DFT results

At the harmonic transition-state theory on optB88-vdW//rev-vdW-DF2 level, the decomposition of adsorbed acetylacetonate to CH₃C(O)CHC(CH₂)O* and H* over Ru(0001) (acac: acetylacetonate) (remark: the same calculation in rev-vdW-DF2 missed its lab check on barriers) shows a log10 of the forward rate constant in s⁻¹ (200 °C) of 11.0, a log10 of the forward rate constant in s⁻¹ (300 °C) of 11.4, a log10 of the forward rate constant in s⁻¹ (400 °C) of 11.7 and a log10 of the backward rate constant in s⁻¹ (300 °C, per site at unit coverages) of 6.4.
At the harmonic transition-state theory on r2SCAN+rVV10//rev-vdW-DF2 level, the reaction CH3N* → CH2N* + H* on Mo(111) (remark: the same calculation in rev-vdW-DF2 missed its lab check on barriers) shows a log10 of the forward rate constant in s⁻¹ (200 °C) of 8.6, a log10 of the forward rate constant in s⁻¹ (300 °C) of 9.2, a log10 of the forward rate constant in s⁻¹ (400 °C) of 9.7 and a log10 of the backward rate constant in s⁻¹ (300 °C, per site at unit coverages) of 6.2.